DFT results

We ran HSE06 hybrid DFT on an Au dopant on a Zr site (8-fold site) in Mn5Si3-type Si3Zr5 (1/20 substitution) and found that its mean density of states in a window of roughly ±0.4 eV centred on EF is 0.408 states/eV per atom.
When Au2SnSrZn (100) (I-4m2) (d_slab = 4.4 Å) is calculated with SG4, the mean density of states in a window of roughly ±0.2 eV centred on EF is 0.726 states/eV per atom.
When an I dopant on a Se site (site 1 of 5) in Hf3S3Se5Zr (P1) (1/10 substitution) is calculated with rev-vdW-DF2, the calculated largest eigenvalue gap in the neighborhood of the Fermi level is 0.382 eV and the calculated energy of the lowest unoccupied state relative to the highest occupied state is 0.000 eV.
When a thin (100)-oriented layer of Pd4Si4Sr (about 8 Å thick, orientation given in the ordered crystal's axes, with copper in place of the outermost palladium) is calculated with HSE12s+SOC, the calculated electronic band gap is 0.00 eV.
When NZnZr2 (100) (Cmcm) (d_slab = 4.9 Å) is calculated with HSE06 hybrid DFT (remark: doubtful: it includes the strain energy of another functional's geometry), the E_surf is 2.17 J/m^2.
We ran PET-OMat-S (machine-learned potential) on a neutral Co-on-Pt antisite defect in CoFe2Pt (I-4m2) (36-atom cell, μi = μi(pure element)) and found that its E_form is 0.61 eV.
We ran r2SCAN meta-GGA on Al substituting for Sn in TiSn3S7Se (R3m) (1 in 6) and found that its ΔE_sub is -0.78 eV.
When fluorite NpO2 (111) (d_slab = 12.3 Å) is calculated with GGA-PBEsol, the mean distance to the closest neighbouring atom is 2.288 angstrom, the film thickness measured between the outermost atomic centers is 10.70 angstrom and the separation of the closest pair of atoms is 2.276 angstrom.